We ran DFT (r2SCAN) on Ba3Pd2Zn4 (C2/m) and found that its density of states at the Fermi energy is 0.57 per eV per atom.

When Sr3PtCu (P21/m) is calculated with DFT (r2SCAN), the density of states at the Fermi energy is 0.57 per eV per atom.